ωB97X-D3(BJ) predicts that gaseous MgCpBr (name: bromo(cyclopentadienyl)magnesium) has a Mg-C distance (center to ligand) of 2.290 Å, a Mg-Br distance of 2.333 Å and a Br-Mg-Cp angle of 180 degrees. ωB97X-D3(BJ) predicts that gaseous Mg(vinyl)Cl⁺ (doublet, cation of: chloro(vinyl)magnesium) has a Mg-C distance (center to ligand) of 2.222 Å, a Mg-Cl distance of 2.125 Å and a C-Mg-Cl angle of 171 degrees.